Simulation summary

When the RhScAs (10-10) surface (P-62m, #189) (17.0 Å thick film) is calculated with DFT-r2SCAN, the mean NN distance is 2.588 Å, the distance between the top and bottom atomic planes of the slab is 15.92 Å and the shortest interatomic distance is 2.479 Å. When a thin (001)-oriented layer of RuY3Ba (ca. 13 Å thick, in the ordered crystal's own setting, outermost Ba sites occupied by La) is calculated with DFT-PBEsol, the mean NN distance is 2.884 Å, the thickness excluding van der Waals radii is 10.84 Å and the nearest-neighbor distance between a substituted site and the rest of the film is 3.616 Å. We ran DFT-PBEsol on a thin (10-11)-oriented layer of Al2Ni2Co (ca. 9 Å thick, in the ordered crystal's own setting, outermost Al sites occupied by In) and found that its mean NN distance is 2.353 Å, its thickness excluding van der Waals radii is 8.613 Å and its nearest-neighbor distance between a substituted site and the rest of the film is 2.672 Å. We ran DFT-PBEsol on a thin (11-20)-oriented layer of Ga2Ir2ScMg (around 9 angstroms thick, outermost gallium swapped out for germanium) and found that its mean NN distance is 2.585 Å, its thickness excluding van der Waals radii is 7.037 Å and its nearest-neighbor distance between a substituted site and the rest of the film is 2.483 Å. When the (100) surface of HfAgZn (P4/nmm) (7.8 Å film) is calculated with DFT-r2SCAN, the mean NN distance is 2.747 Å, the distance between the top and bottom atomic planes of the slab is 6.713 Å and the shortest interatomic distance is 2.599 Å. We ran DFT-r2SCAN on the Al5Cu (110) surface (Pmmm, #47) (9.0 Å thick film) and found that its mean NN distance is 2.686 Å, its distance between the top and bottom atomic planes of the slab is 6.766 Å and its shortest interatomic distance is 2.596 Å. We ran DFT-r2SCAN on the W2Nb5Ta (100) surface (I4/mmm, #139) (6.9 Å thick film) and found that its mean NN distance is 2.759 Å, its distance between the top and bottom atomic planes of the slab is 4.583 Å and its shortest interatomic distance is 2.696 Å. When Ga5BAs6 (Pm, #6) is calculated with DFT-r2SCAN, the mean NN distance is 2.325 Å, the lattice parameter a is 6.780 Å, the b-axis lattice constant is 3.907 Å, the lattice constant c is 9.576 Å, the interaxial angle β in the conventional cell is 90.26 deg and the mean interatomic distance between gallium and its 4 nearest neighbouring atoms is 2.436 Å. We ran DFT-PBEsol on the NiPd3 (100) surface (I4/mmm, #139) (5.7 Å thick film) and found that its mean NN distance is 2.617 Å, its distance between the top and bottom atomic planes of the slab is 3.809 Å and its shortest interatomic distance is 2.547 Å. We ran DFT-HSE06 on the (001) surface of Y2OS2 (P21/c) (10.1 Å film) and found that its mean NN distance is 2.383 Å, its distance between the top and bottom atomic planes of the slab is 9.646 Å and its shortest interatomic distance is 2.145 Å. When the (100) surface of Cs2SnCl2At2 (I4/mmm) (11.1 Å film) is calculated with DFT-HSE06, the mean NN distance is 3.090 Å, the distance between the top and bottom atomic planes of the slab is 9.026 Å and the shortest interatomic distance is 2.578 Å. We ran DFT-r2SCAN on the ZnPdNbTi (110) surface (P4mm, #99) (5.9 Å thick film) and found that its mean NN distance is 2.671 Å, its distance between the top and bottom atomic planes of the slab is 4.065 Å and its shortest interatomic distance is 2.648 Å. When the (100) surface of WCrB2 (I41md) (4.5 Å film) is calculated with DFT-PBEsol, the mean NN distance is 1.973 Å, the distance between the top and bottom atomic planes of the slab is 2.987 Å and the shortest interatomic distance is 1.748 Å. When the Ga2Pt2Ca (100) surface (I4/mmm, #139) (6.1 Å thick film) is calculated with DFT-r2SCAN, the mean NN distance is 2.612 Å, the distance between the top and bottom atomic planes of the slab is 4.109 Å and the shortest interatomic distance is 2.475 Å. When the TlK2Br3 (010) surface (Immm, #71) (9.8 Å thick film) is calculated with DFT-HSE06, the mean NN distance is 3.294 Å, the distance between the top and bottom atomic planes of the slab is 6.762 Å and the shortest interatomic distance is 3.280 Å. When the Mn2NbHf (110) surface (Fm-3m, #225) (8.7 Å thick film) is calculated with DFT-PBEsol, the mean NN distance is 2.566 Å, the distance between the top and bottom atomic planes of the slab is 6.845 Å and the shortest interatomic distance is 2.527 Å. When the BiCa2F (001) surface (P2_1/c, #14) (3.4 Å thick film) is calculated with DFT-HSE06, the mean NN distance is 2.423 Å, the distance between the top and bottom atomic planes of the slab is 1.249 Å and the shortest interatomic distance is 2.174 Å. We ran DFT-r2SCAN on the Pd2RhV2 (101) surface (I4/mmm, #139) (8.0 Å thick film) (remark: doubtful) and found that its mean NN distance is 2.569 Å, its distance between the top and bottom atomic planes of the slab is 7.279 Å and its shortest interatomic distance is 2.486 Å. We ran DFT-PBEsol on the (10-10) surface of NpIrSn (P-62m) (12.6 Å film) and found that its mean NN distance is 2.752 Å, its distance between the top and bottom atomic planes of the slab is 11.06 Å and its shortest interatomic distance is 2.667 Å. When the MoVSi (10-10) surface (P-62m, #189) (23.0 Å thick film) is calculated with DFT-r2SCAN, the mean NN distance is 2.461 Å, the distance between the top and bottom atomic planes of the slab is 21.33 Å and the shortest interatomic distance is 2.348 Å. When the (11-20) surface of V2AlN (R-3m) (7.1 Å film) is calculated with DFT-r2SCAN, the mean NN distance is 2.121 Å, the distance between the top and bottom atomic planes of the slab is 6.037 Å and the shortest interatomic distance is 1.853 Å. When a freestanding sheet of ruthenium diselenide (RuSe2) (C2/m, #12) (1 ML) is calculated with r2SCAN+D3(BJ), the mean NN distance is 2.434 Å, the thickness excluding van der Waals radii is 3.493 Å, the lattice parameter a is 7.083 Å and the b-axis lattice constant is 11.43 Å. We ran DFT-r2SCAN on the (100) surface of WCo3 (Pmmn) (4.0 Å film) and found that its mean NN distance is 2.405 Å, its distance between the top and bottom atomic planes of the slab is 2.090 Å and its shortest interatomic distance is 2.403 Å. We ran DFT-PBEsol on the Ga5Co6Fe (010) surface (Cmmm, #65) (6.0 Å thick film) and found that its mean NN distance is 2.417 Å, its distance between the top and bottom atomic planes of the slab is 4.353 Å and its shortest interatomic distance is 2.376 Å. When the Ir2RhTe6 (100) surface (C2/m, #12) (10.0 Å thick film) is calculated with DFT-r2SCAN, the mean NN distance is 2.594 Å, the distance between the top and bottom atomic planes of the slab is 8.469 Å and the shortest interatomic distance is 2.535 Å. We ran DFT-PBEsol on the ZnMn2V (110) surface (P4/mmm, #123) (8.2 Å thick film) (remark: doubtful) and found that its mean NN distance is 2.441 Å, its distance between the top and bottom atomic planes of the slab is 6.580 Å and its shortest interatomic distance is 2.401 Å. When the (11-20) surface of Pd8AuSn6 (R-3) (7.8 Å film) is calculated with DFT-PBEsol, the mean NN distance is 2.635 Å, the distance between the top and bottom atomic planes of the slab is 6.508 Å and the shortest interatomic distance is 2.537 Å. When the (010) surface of Cd2Zn3S5 (Cm) (7.8 Å film) is calculated with DFT-HSE06, the mean NN distance is 2.332 Å, the distance between the top and bottom atomic planes of the slab is 6.502 Å and the shortest interatomic distance is 2.264 Å. We ran DFT-PBEsol on the (100) surface of LaNbMnGe2 (I-4m2) (8.1 Å film) and found that its mean NN distance is 2.634 Å, its distance between the top and bottom atomic planes of the slab is 6.337 Å and its shortest interatomic distance is 2.468 Å. When the (10-10) surface of ScCuGe (P-62m) (22.3 Å film) is calculated with DFT-r2SCAN, the mean NN distance is 2.586 Å, the distance between the top and bottom atomic planes of the slab is 21.42 Å and the shortest interatomic distance is 2.461 Å. We ran DFT-HSE06 on the ZnMgS2 (010) surface (Pnma, #62) (3.7 Å thick film) and found that its mean NN distance is 2.278 Å and its shortest interatomic distance is 2.253 Å. When the Cu2ScY (110) surface (P4/mmm, #123) (7.0 Å thick film) is calculated with DFT-r2SCAN, the mean NN distance is 2.737 Å, the distance between the top and bottom atomic planes of the slab is 4.994 Å and the shortest interatomic distance is 2.631 Å.